Crystal & Symmetry & Case & Theory & Result \\
\hline
trigonal Ge3Si2C & P3m1 & -1.5% [0001] uniaxial strain & PET-OMAD-S (machine-learned potential) & total energy per atom referenced to zero strain 2.452 meV per atom; axial stress under uniaxial loading (tensile positive) -2.985 GPa \\
monoclinic Zr2N2O & C2/m & ε_biax = +2% in the (100) plane & MACE-MPA-0 (machine-learned potential) & total energy per atom referenced to zero strain 9.310 meV per atom; mean in-plane stress (negative in compression) 5.578 GPa \\
rhombohedral Mg3Hg2STe4 & R3m & +3% [1-100] uniaxial strain & WC & total energy per atom referenced to zero strain 3.462 meV per atom; axial stress under uniaxial loading (tensile positive) 1.171 GPa \\
orthorhombic Ti2Pt3Ni3 & Pmmm & +0.5% [010] uniaxial strain & GGA-PBEsol & total energy per atom referenced to zero strain 0.213 meV per atom; axial stress under uniaxial loading (tensile positive) 1.256 GPa \\